DFT (r2SCAN) predicts that Al₈La [I4/mmm] has an optical absorption per unit volume of a small spherical particle in water between 400 and 700 nm of 6.8 μm²/μm³ and an optical absorption per unit volume of a small spherical particle in water between 700 and 1350 nm of 1.8 μm²/μm³. DFT (r2SCAN) gives Zn₂AuGd [Cmcm] a density of states at the Fermi level with spin-orbit coupling of 0.57 per eV per atom. r2SCAN+rVV10 gives BaSbSe₂F [P-1] a m*_DOS,h of 5.5 m_e, a valence-band effective DOS at 300 K of 3.3e+20 cm⁻³ and an energy separation ΔE to the next valence band of 0.00 eV. DFT (r2SCAN) gives Y2Au [Pnma] a lightness (L*) of 77, an a* value of -2, a b* value of 9 and a colour coordinate C* (CIELAB) of 9. DFT (r2SCAN) gives Pt₁₂Ni₃Mn [P4/mmm] a cell volume per atom of 14 A^3/atom. r2SCAN+rVV10 gives SnNaKS₂ [C2/m] a n(K 3p) per atom summed over filled states of 6.0, a centroid of the occupied K 3p PDOS (E_VBM = 0) of -13.70 eV, a n(Sn 5s) per atom summed over filled states of 1.6, a centroid of the occupied Sn 5s PDOS (E_VBM = 0) of -5.84 eV, a n(Sn 5p) per atom summed over filled states of 2.1 and a n(S 3p) per atom summed over filled states of 4.9. r2SCAN+rVV10 predicts that In₂PbNaI₆ [R3] has an average volume of sodium atoms by Bader partitioning of 10.5 Å³, an average volume of lead atoms by Bader partitioning of 27.4 Å³, an average volume of indium atoms by Bader partitioning of 25.7 Å³ and an average volume of iodine atoms by Bader partitioning of 51.7 Å³. DFT (r2SCAN) gives Cu₂Mg₄Y [Cmmm] a lightness (L*) of 86, an a* value of 2, a b* value of 2 and a colour coordinate C* (CIELAB) of 3. r2SCAN+rVV10 gives C7H3NO4Zn [Pna21] an average volume of zinc atoms by Bader partitioning of 9.9 Å³, an average volume of carbon atoms by Bader partitioning of 8.6 Å³, an average volume of oxygen atoms by Bader partitioning of 15.5 Å³, an average volume of nitrogen atoms by Bader partitioning of 13.4 Å³ and an average volume of hydrogen atoms by Bader partitioning of 6.0 Å³. DFT (r2SCAN) gives green phase CuHo₂BaO₅ a second-order elastic constant C44 of 62.9 GPa, a second-order elastic constant C55 of 95.0 GPa and a second-order elastic constant C66 of 58.0 GPa. DFT (r2SCAN) gives CrAsS [Pca2₁] an average volume of chromium atoms by Bader partitioning of 10.8 Å³, an average volume of arsenic atoms by Bader partitioning of 21.1 Å³ and an average volume of sulfur atoms by Bader partitioning of 20.7 Å³. DFT (r2SCAN) gives Nb₄CuS₈ [P6₃/mmc] an imaginary part of the dielectric constant due to interband transitions at 0.5 eV of 33, an imaginary part of the dielectric constant due to interband transitions at 0.75 eV of 11, an imaginary part of the dielectric constant due to interband transitions at 1 eV of 4.4, an imaginary part of the dielectric constant due to interband transitions at 1.25 eV of 4.7, an imaginary part of the dielectric constant due to interband transitions at 1.5 eV of 2.2 and an imaginary part of the dielectric constant due to interband transitions at 2 eV of 2.3. DFT (r2SCAN) predicts that Co4Zn5 [I4/mmm] has a saturation magnetisation μ_0M_s of 0.67 T and a spin polarization at the Fermi level of -29 %. DFT (r2SCAN) predicts that SrCu2SiS4 [I-42m] has a formation energy of -1.0 eV atom⁻¹. DFT (r2SCAN) predicts that Al₂Rh₄MnCr [P4/mmm] has an average volume of chromium atoms by Bader partitioning of 9.7 Å³, an average volume of manganese atoms by Bader partitioning of 10.0 Å³, an average volume of rhodium atoms by Bader partitioning of 19.3 Å³ and an average volume of aluminum atoms by Bader partitioning of 5.8 Å³. r2SCAN+rVV10 predicts that AgCsBr₆ [P-1] has an energy separation ΔE to the next valence band of 0.06 eV.